DFT results

| Compound | Symmetry | Case | Method | Remark | Result |
|---|---|---|---|---|---|
| ZrRuC | P$\bar{6}$2m | - | BLYP | - | N(E) within ~0.2 eV of E$_{F}$ 0.491 states/eV per atom |
| YPt$_{5}$ | P6/mmm | - | r2SCAN | doubtful | N(E) within ~0.2 eV of E$_{F}$ 0.590 states/eV per atom |
| Sr$_{2}$Hg$_{4}$TlIn | R$\bar{3}$m | - | PBE+D3 | - | N(E) within ~0.2 eV of E$_{F}$ 0.507 states/eV per atom |
| PtSi | Pm$\bar{3}$m | - | LDA (VWN) | - | N(E) within ~0.2 eV of E$_{F}$ 0.336 states/eV per atom; average Fermi velocity 9.499 10⁵ m/s |
| TaMoS2Te2 | P-6m2 | - | PBE+D3(BJ) | - | N(E) within ~0.2 eV of E$_{F}$ 0.589 states/eV per atom |
| Fe$_{4}$Co$_{3}$Pd | Im$\bar{3}$m | - | PBEsol | - | N(E) within ~0.2 eV of E$_{F}$ 1.042 states/eV per atom; near-E$_{F}$ spin polarization -72.46 %; largest local spin magnetic moment μ$_{spin}$ 2.657 Bohr magnetons |
| AuAlSn$_{2}$ | P$\bar{3}$m1 | constrained to the AuInSn$_{2}$ lattice | r2SCAN | - | N(E) within ~0.2 eV of E$_{F}$ 0.379 states/eV per atom; average Fermi velocity 9.681 10⁵ m/s |
| Ta2Mo3Co3 | Amm2 | at 3 GPa | PBE | - | N(E) within ~0.2 eV of E$_{F}$ 1.245 states/eV per atom |
| ScSb | Fm$\bar{3}$m | constrained to the ScSe lattice | PBE | - | N(E) within ~0.2 eV of E$_{F}$ 0.179 states/eV per atom; average Fermi velocity 7.890 10⁵ m/s; Hill shear modulus 49.12 GPa; aggregate Young's modulus Y (VRH) 132.3 GPa; elastic stiffness constant C$_{11}$ 347.7 GPa; elastic stiffness constant C$_{12}$ 42.06 GPa |
| hexagonal Sb$_{2}$Te | P$\bar{3}$m1 | +1% isotropic strain within the (0001) plane | PBE+D3(BJ) | doubtful | N(E) within ~0.2 eV of E$_{F}$ 0.080 states/eV per atom |
| NbAl$_{2}$ | Fm$\bar{3}$m | - | r2SCAN | - | N(E) within ~0.2 eV of E$_{F}$ 0.983 states/eV per atom |
| In3Sn2 | Fmmm | +2.4% biaxial strain in the (001) plane, other dimensions held | PBEsol | - | N(E) within ~0.2 eV of E$_{F}$ 0.528 states/eV per atom; avg. in-plane stress (+ = tension) 2.074 GPa |
| RuMnS$_{4}$ | Cmmm | - | PBE | not the ground state | N(E) within ~0.2 eV of E$_{F}$ 0.796 states/eV per atom; near-E$_{F}$ spin polarization 10.35 %; largest local spin magnetic moment μ$_{spin}$ 2.355 Bohr magnetons |
| Ag$_{5}$CuIn$_{2}$ | Pmm2 | +1.8% [100]/[001] shear strain | LDA | - | N(E) within ~0.2 eV of E$_{F}$ 0.331 states/eV per atom |
| Ti$_{2}$Ta$_{2}$Si$_{3}$Ge | Pmm2 | +1.2% isotropic strain within the (001) plane | PBEsol | - | N(E) within ~0.2 eV of E$_{F}$ 0.520 states/eV per atom; strain energy per atom 4.523 meV per atom; avg. in-plane stress (+ = tension) 3.725 GPa |
| ScRe$_{5}$Sn$_{2}$C$_{2}$ | I4/mmm | - | PBE | doubtful | N(E) within ~0.2 eV of E$_{F}$ 0.873 states/eV per atom |
| SnGe | P6$_{3}$mc | - | WC | doubtful | N(E) within ~0.2 eV of E$_{F}$ 0.046 states/eV per atom |
| ZrMoS$_{5}$ | I4mm | pressurized to 6 GPa | GFN1-xTB (tight binding) | - | N(E) within ~0.2 eV of E$_{F}$ 0.494 states/eV per atom |
| Fe$_{2}$PtPd | Pmmm | - | PW91 | - | N(E) within ~0.2 eV of E$_{F}$ 0.636 states/eV per atom; average Fermi velocity 4.469 10⁵ m/s; near-E$_{F}$ spin polarization -45.93 %; largest local spin magnetic moment μ$_{spin}$ 2.887 Bohr magnetons |
| Au$_{2}$BC$_{2}$ | I4/mmm | - | PBEsol | doubtful: it relaxed to a cell whose proportions differ from the given one's by over 8% | N(E) within ~0.2 eV of E$_{F}$ 0.209 states/eV per atom |
| body-centered cubic Tl | - | - | WC | - | N(E) within ~0.2 eV of E$_{F}$ 0.446 states/eV per atom; average Fermi velocity 12.87 10⁵ m/s; polarization-averaged intraband plasma energy 8.705 eV; direction-averaged resistivity scaling figure of merit (ρ$_{0λ}$) 9.074 10⁻¹⁶ Ω m² |
| Ge$_{6}$O | P$\bar{3}$1m | - | LDA | - | N(E) within ~0.2 eV of E$_{F}$ 0.501 states/eV per atom |
| SbPbS$_{2}$ | P6$_{3}$/mmc | - | LDA | doubtful | N(E) within ~0.2 eV of E$_{F}$ 0.331 states/eV per atom |
| Ir$_{2}$NiSi$_{6}$ | P$\bar{3}$m1 | - | LAK | - | N(E) within ~0.2 eV of E$_{F}$ 0.223 states/eV per atom |
| β-Nb2N | P-31m | - | r2SCAN | - | N(E) within ~0.2 eV of E$_{F}$ 0.363 states/eV per atom |
| delta′-NbN | P6$_{3}$/mmc | pressurized to 10 GPa | vdW-DF-cx | - | N(E) within ~0.2 eV of E$_{F}$ 0.194 states/eV per atom; average Fermi velocity 4.787 10⁵ m/s |
| HfZr$_{2}$TaMo$_{2}$ | Imm2 | - | LDA (VWN) | - | N(E) within ~0.2 eV of E$_{F}$ 1.056 states/eV per atom |
| Si3C2Sn | P3m1 | at 6 GPa | LDA | - | N(E) within ~0.2 eV of E$_{F}$ 0.281 states/eV per atom |
| TiWAl2Ni2 | Imm2 | - | PBE | - | N(E) within ~0.2 eV of E$_{F}$ 1.001 states/eV per atom |
| RuNi2Ga | Fm-3m | at 8 GPa | PBEsol | - | N(E) within ~0.2 eV of E$_{F}$ 1.420 states/eV per atom; average Fermi velocity 1.525 10⁵ m/s; near-E$_{F}$ spin polarization -43.33 %; largest local spin magnetic moment μ$_{spin}$ 0.613 Bohr magnetons |
| NbS$_{2}$ | - | isolated sheet | PBEsol | - | N(E) within ~0.2 eV of E$_{F}$ 0.607 states/eV per atom; in-plane ⟨Y$_{2D}$⟩ 89.92 N/m |
| SrSnTi$_{2}$Se$_{6}$ | P4/mmm | pressurized to 1.5 GPa | PBEsol | doubtful | N(E) within ~0.2 eV of E$_{F}$ 0.383 states/eV per atom |